Within DFT (r2SCAN), BaSr2Sb2 [P-3m1] (remark: doubtful: two programs disagree under PBEsol) is found to have an effective mass of electrons of 0.60 m_e.
Within PBEsol+DMFT, LaCoIn5 [P4/mmm] is found to have a max. long-lived d moment (PM state) of 0.138 μB, a largest equal-time local magnetic moment of any d shell of 1.398 μB and a quasiparticle mass enhancement of 1.188.
MgHg3SeTe3 [R3m] was studied in DFT (r2SCAN), where its density ρ equals 6.796 g/cc, its average nearest-neighbor distance equals 2.771 Å, its unit-cell parameter a equals 4.552 Å, its unit-cell parameter c equals 44.44 Å and its mean bond length between the Hg site and its 4 nearest neighbours equals 2.811 Å.
RbVCl6 [R-3] was studied in WC, where its calculated minimum direct energy gap equals 0.990 eV.
Within PET-OMat-S (machine-learned potential), Cd4MgHgSe5Te [Cm] is found to have a ΔE_f of -0.61 eV/atom.
cubic SrHfO3 [Pm-3m] (at 10 GPa) was studied in DFT-PBEsol (remark: without LO-TO splitting), where its top zone-centre optical mode equals 662 cm^-1.
Hf2N2Se [P63/mmc] (-0.75% isotropic strain within the (0001) plane) was studied in DFT-PBEsol, where its total energy per atom referenced to zero strain equals 1.883 meV per atom and its average in-plane stress (tensile positive) equals -2.782 GPa.
Ag4Pt2InAl [P-6m2] was studied in DFT (LDA) (remark: doubtful), where its electronic DOS in a window of about ±0.2 eV centered on the Fermi energy equals 0.437 states/eV per atom.
Ga5P4Sb [R3m] was studied in DFT-PBEsol, where its VRH shear modulus G equals 42.17 GPa, its modulus of elasticity (Hill average) equals 106.2 GPa, its C11 equals 132.9 GPa, its C12 equals 46.70 GPa, its C13 equals 37.29 GPa and its C33 equals 152.3 GPa.
Within DFT-PBEsol, Ir6SnPb5 [R32] is found to have a compression modulus of 149 GPa.
Nb2TeSe3 [P3m1] was studied in vdW-DF-C09, where its electronic DOS in a window of about ±0.2 eV centered on the Fermi energy equals 0.976 states/eV per atom.
InGe2SbSe5 [P3m1] was studied in DFT (r2SCAN) (remark: doubtful: it includes the strain energy of another functional's geometry), where its ΔE_f equals -0.30 eV/atom.
K3H2F [Immm] (at 3 GPa) was studied in DFT (r2SCAN), where its static dielectric constant κ equals 5.4.
CdHgSeTe [Pm] (+1.6% uniaxial deformation along [001], cell otherwise fixed) was studied in DFT (r2SCAN) (remark: doubtful: the gap is so narrow that the bands may be crossed or inverted), where its calculated minimum direct energy gap equals 0.054 eV.
Ti2V3 [Fmmm] was studied in hybrid DFT (HSE06) (remark: without LO-TO splitting), where its top zone-centre optical mode equals 276 cm^-1.
V2CAsP [P2/m] was studied in rVV10, where its mean atomic volume equals 13.1 Å^3/atom.
Ta2Nb2Ru [I4/mmm] was studied in r2SCAN-L, where its calculated E_gap equals 0.00 eV.
Within SCAN+rVV10, Ti2MoGa [P4/mmm] is found to have a calculated E_gap of 0.00 eV.
Within DFT (r2SCAN), Zr3GeO8 [I-42m] (+2% biaxial strain in the (110) plane, other dimensions held) is found to have a static dielectric constant κ of 24.8.
Sn2PbO6 [Cm] was studied in hybrid DFT (HSE06), where its hole effective mass m_h* harmonically averaged over directions equals 2.624 m_e, its VRH shear modulus G equals 49.85 GPa, its modulus of elasticity (Hill average) equals 132.5 GPa, its maximum phonon frequency at Γ (simulation cell) equals 747.4 cm^-1, its ΔE_mix vs. C2/m PbO2 and C2/m SnO2 equals 8.606 meV per atom and its ν_VRH equals 0.329.
CdPb3Se3Te [R3m] was studied in hybrid DFT (HSE06), where its frequency of the lowest Γ-point optical mode (negative values denote imaginary frequencies) equals 35.34 cm^-1.
Within vdW-DF3-opt2, Ga2Al2Te3Se3 [Cm] is found to have a ΔE_f of -0.50 eV/atom.
BaPtWO6 [P312] was studied in hybrid DFT (HSE06), where its ΔE_f equals -1.86 eV/atom.
ZnSbP [I212121] (cell parameters taken from ZnAsP) was studied in DFT (LDA), where its frequency of the lowest Γ-point optical mode (negative values denote imaginary frequencies) equals 57.29 cm^-1.